1. RuAl (Pm-3m), Si migration by the vacancy mechanism, on Al's site, paired with a vacancy of Al: RPBE on r2SCAN geometries (remark: the same calculation in r2SCAN missed its lab check; a structure wasn't relaxed in its final electronic state; an upper bound; the vacancy wasn't relaxed in its final electronic state) E$_{a}$ for diffusion at constant c$_{v}$ 2.83 eV